Relaxed structures from a DFT study of these cases:
- bulk polar (Pca21) Hf0.5Zr0.5O2; ordered alloy, stress-free
- bulk rock-salt ZrN; stress-free
- a shorted capacitor of polar (Pca21) Hf0.5Zr0.5O2 (001) between ZrN(001) electrodes; 8 cation planes thick, ordered alloy, rock-salt ZrN strained to fit the film, abrupt single-domain model

They can include metastable forms, forms that only their symmetry keeps from distorting, and reference structures, such as a clean host or a free molecule. Many lattices were held, and may come from another functional. Learned potentials proposed many of the starting structures, and made any amorphous part.

A periodic stack of film and electrode (16 Hf, 25 N, 64 O and 41 Zr atoms), relaxed in r2SCAN+rVV10 with its third lattice vector free:
146
Lattice="5.2469 5.0351 0 -5.2438 5.0351 0 0.2467 0.4092 32.6302" pbc="T T T"
Hf -0.041 0.121 0.362
O 0.318 6.524 0.698
O 3.55 6.316 0.77
O 1.387 1.422 0.91
O -3.861 3.795 1.092
O 1.534 4.021 1.108
O -1.098 4.112 1.173
O -1.235 8.745 1.194
Hf 0.233 2.789 2.32
Zr -2.598 5.027 2.436
Hf 0.067 7.617 2.443
Zr 2.748 5.001 2.501
O -0.637 0.972 3.027
O 1.83 6.7 3.128
O -0.882 6.04 3.214
O -3.394 6.727 3.31
O -4.071 4.047 3.64
O -1.45 3.615 3.652
O 1.145 4.077 3.666
O -1.435 8.704 3.724
Hf 5.065 5.055 4.932
Zr 2.406 7.709 4.95
Zr 2.404 2.672 5.015
Hf -0.26 5.009 4.964
O 3.277 5.994 5.581
O 0.63 1.683 5.739
O -1.962 6.018 5.724
O 0.628 6.713 5.658
O -1.28 3.648 6.226
O -3.903 4.058 6.196
O 1.32 4.069 6.215
O -1.243 8.729 6.232
Hf 0.11 2.705 7.513
Zr -2.518 5.038 7.513
Zr 2.739 5.043 7.485
Hf 0.111 7.727 7.476
O -0.764 1.013 8.216
O -0.745 6.046 8.221
O -3.379 6.756 8.195
O 1.882 6.765 8.163
O 1.163 4.084 8.748
O 1.151 9.097 8.749
O -1.443 3.678 8.765
O -1.45 8.71 8.756
Zr 2.398 2.688 10.033
Hf -0.225 5.038 10.03
Hf 5.017 5.024 10.019
Zr 2.397 7.73 10.03
O 0.615 1.692 10.723
O -1.982 6.015 10.716
O 3.277 6.029 10.746
O 0.647 6.729 10.747
O -1.287 3.672 11.291
O -3.914 4.067 11.293
O 1.326 4.061 11.261
O -1.266 8.705 11.295
Hf 0.071 2.683 12.539
Zr 2.711 5.045 12.549
Zr -2.503 5.047 12.58
Hf 0.122 7.736 12.567
O -3.415 6.752 13.201
O -0.749 6.056 13.257
O 1.878 6.75 13.272
O -0.788 1.044 13.409
O 1.102 4.054 13.744
O -1.442 3.685 13.837
O -1.454 8.735 13.808
O 1.162 9.104 13.844
Zr 2.375 2.697 15.008
Hf -0.221 5.037 15.136
Hf 5.013 4.959 15.146
Zr 2.446 7.735 15.106
O -2.016 5.991 15.657
O 0.672 6.771 15.784
O 0.729 1.543 15.995
O 1.435 4.198 16.132
O 3.44 6.125 16.085
O -1.266 8.58 16.317
O -1.244 3.662 16.428
O -3.847 4.065 16.369
Zr -3.013 5.765 17.537
Hf -0.709 2.135 17.61
Zr 2.661 4.431 17.7
Hf 0.441 7.794 17.665
O 4.94 5.089 18.071
O 1.813 6.264 18.122
O -1.315 6.796 18.14
O 1.179 2.727 18.162
N -1.202 2.089 19.89
N 2.9 4.074 20.001
N 0.724 8.06 20.03
Zr -2.337 3.988 20.233
Zr 4.992 5.075 20.222
N -3.374 5.994 20.17
Zr 0.859 3.063 20.266
N -0.235 5.031 20.287
Zr 1.794 6.064 20.279
Zr -1.296 7.005 20.259
Zr -1.298 2.014 22.423
Zr 2.895 4.062 22.442
Zr 0.796 8.04 22.437
N 0.803 3.018 22.521
N -2.354 4.05 22.486
Zr -0.248 5.022 22.528
N 5.023 5.025 22.496
Zr -3.395 6.035 22.48
N 1.826 6.044 22.549
N -1.31 7.039 22.521
N -1.303 2.009 24.737
N -3.399 6.045 24.747
N 0.788 8.056 24.738
Zr 0.792 3.02 24.792
Zr -2.366 4.019 24.771
N 2.893 4.027 24.761
N -0.251 5.029 24.793
Zr 4.985 5.034 24.753
Zr 1.858 6.042 24.783
Zr -1.299 7.053 24.799
Zr -1.306 2.013 27.046
Zr -3.423 6.043 27.038
N 0.792 3.025 27.107
N -2.343 4.033 27.074
Zr 2.895 4.014 27.071
Zr -0.26 5.042 27.062
N 4.984 5.032 27.061
N 1.843 6.033 27.062
N -1.303 7.047 27.09
Zr 0.82 8.057 27.05
N -1.294 2.01 29.318
Zr 5.014 5.023 29.323
N -3.441 6.046 29.323
Zr 1.896 6.064 29.306
Zr -1.307 7.04 29.341
Zr 0.741 3.009 29.388
Zr -2.369 4.041 29.36
N 2.871 3.981 29.433
N -0.24 5.076 29.407
N 0.819 8.052 29.362
O -2.024 4.122 31.437
O 4.668 4.82 31.383
O 1.847 5.876 31.441
O 0.836 3.433 31.478
O -1.405 6.964 31.522
Zr 2.823 3.654 32.041
Hf -0.16 5.289 32.068
Zr 2.336 7.648 32.435

A periodic stack of film and electrode (16 Hf, 25 N, 64 O and 41 Zr atoms), relaxed in r2SCAN+rVV10 with its third lattice vector free:
146
Lattice="5.2469 5.0351 0 -5.2438 5.0351 0 -0.3469 0.8072 32.6044" pbc="T T T"
Hf -0.13 0.522 0.108
O 3.481 6.574 0.766
O 0.457 6.67 0.84
O 1.167 3.883 1.038
O -3.978 4.347 1.001
O 3.833 3.929 1.121
O -1.293 4.417 1.342
Zr 2.475 5.227 2.302
Hf -0.13 7.861 2.397
Hf -0.212 3.021 2.458
Zr -2.772 5.166 2.556
O 1.554 1.894 2.926
O -0.973 1.206 3.124
O 1.632 6.905 3.183
O -1.107 6.346 3.269
O 3.466 3.934 3.639
O 0.856 4.298 3.638
O 0.888 9.254 3.655
O -1.707 3.831 3.751
Zr 2.154 2.857 4.906
Hf 4.729 5.222 4.924
Hf -0.487 5.22 5.004
Zr 2.116 7.861 5.007
O 0.365 1.89 5.596
O -2.288 6.166 5.622
O 3.015 6.188 5.673
O 0.37 6.892 5.709
O -1.539 3.847 6.237
O 3.696 3.804 6.182
O -4.203 4.244 6.207
O 1.08 4.224 6.177
Hf -0.15 2.858 7.473
Zr -2.785 5.206 7.503
Zr 2.463 5.206 7.495
Hf -0.162 7.92 7.5
O 1.605 1.898 8.143
O -1.005 1.157 8.173
O -1.015 6.205 8.171
O 1.608 6.933 8.163
O -1.703 3.829 8.749
O 3.536 3.837 8.739
O 0.887 4.242 8.716
O 0.899 9.278 8.751
Zr 2.124 2.852 10.021
Hf -0.495 5.201 10.01
Hf 4.752 5.194 10.019
Zr 2.131 7.904 10.032
O 0.343 1.872 10.687
O -2.26 6.17 10.671
O 3.003 6.186 10.703
O 0.366 6.907 10.711
O 1.053 4.238 11.233
O -1.557 3.839 11.277
O -4.191 4.244 11.284
O -1.543 8.863 11.272
Hf -0.19 2.858 12.528
Zr 2.445 5.214 12.536
Zr -2.766 5.216 12.575
Hf -0.146 7.909 12.556
O -1.008 6.216 13.221
O -3.672 6.932 13.162
O 1.618 6.93 13.233
O -1.044 1.2 13.353
O 0.846 4.232 13.725
O -1.696 3.845 13.82
O -1.714 8.9 13.783
O 0.904 9.28 13.826
Zr 2.107 2.869 15.001
Hf 4.744 5.133 15.129
Hf -0.487 5.203 15.126
Zr 2.176 7.914 15.094
O -2.282 6.155 15.619
O 0.406 6.943 15.76
O 0.457 1.717 15.961
O 3.173 6.298 16.029
O 1.162 4.372 16.119
O -1.536 8.751 16.284
O -1.521 3.83 16.412
O -4.122 4.243 16.352
Zr -3.289 5.961 17.515
Hf -1.01 2.296 17.603
Hf 0.183 7.968 17.65
Zr 2.395 4.577 17.69
O 4.644 5.252 18.046
O 0.876 2.898 18.14
O 1.589 6.449 18.096
O -1.587 6.992 18.109
N -1.472 2.264 19.876
N 2.625 4.246 19.967
N 0.456 8.226 20.002
N -3.642 6.162 20.114
Zr 0.587 3.23 20.245
Zr -2.602 4.172 20.21
N -0.507 5.201 20.242
Zr 4.722 5.245 20.203
Zr -1.575 7.182 20.237
Zr 1.522 6.228 20.259
Zr -1.56 2.19 22.402
Zr 2.62 4.225 22.398
Zr -3.668 6.206 22.444
Zr 0.531 8.222 22.411
N 0.526 3.198 22.505
N -2.615 4.213 22.455
Zr -0.516 5.19 22.49
N 1.56 6.218 22.52
N -1.572 7.209 22.489
N -0.501 10.232 22.465
N -1.569 2.184 24.723
Zr -2.63 4.196 24.742
N -3.679 6.214 24.721
Zr -1.576 7.23 24.715
Zr -0.552 10.25 24.695
Zr 0.523 3.192 24.78
N 2.618 4.196 24.804
N -0.529 5.21 24.776
Zr 1.591 6.208 24.766
N 0.521 8.224 24.751
N -1.685 7.07 26.87
N -0.467 10.381 26.888
N -2.608 4.2 27.023
Zr -3.695 6.204 27.004
Zr 0.532 8.244 26.984
Zr -1.632 2.17 27.054
N 0.535 3.216 27.068
Zr 2.693 4.19 27.139
Zr -0.53 5.23 27.07
N 1.546 6.19 27.095
O -0.918 8.617 28.452
N -1.563 2.141 29.349
Zr 0.415 3.194 29.304
Zr -2.561 4.2 29.345
N -3.715 6.21 29.284
N -0.539 5.314 29.447
Zr 1.584 6.249 29.439
Zr -0.411 10.3 29.394
Zr -1.809 7.162 29.528
N 2.282 4.174 29.815
N 0.948 8.277 30.243
O -0.971 10.152 31.381
O -2.124 4.463 31.507
O 1.387 6.042 31.612
O -1.832 7.298 31.655
O 0.549 2.793 31.773
Zr 2.294 4.058 31.94
Zr 1.587 8.328 32.161
Hf -0.636 5.746 32.255
